Crystal; Space group; System; Theory; Remark; Result
Ni₂Pd₂Pt₃; I4mm, No. 107; with the lattice vectors of Co₂Pt₃Ni₂; PBEsol; -; "mean nearest-neighbour (NN) spacing 2.520 Å; average distance from the Pd site to its 12 nearest neighbors 2.651 Å"
IrKSe₂; R3̄m, No. 166; with the lattice vectors of KIrS₂; PBEsol; -; B_0 113 GPa
AuNiPd₆; P4/mmm, No. 123; FM ordering; mBEEF; doubtful: it includes the strain energy of another functional's geometry; formation energy from the elements -0.04 eV/atom
LuScS2; P-3m1; -; r2SCAN; -; computed E_gap 0.00 eV